DFT results

CdTa2O6 (Pnma), (201) surface | r²SCAN | ionisation energy 6.3 eV
delafossite CuLaO₂(011̄2) slab (R3̄m) | r²SCAN | ionisation energy 4.1 eV
scheelite-type MoCaO₄(001) slab | r²SCAN | ionisation energy 7.7 eV
SO2Cl2 (Fdd2), (100) surface | r2SCAN+rVV10 | ionisation energy 8.5 eV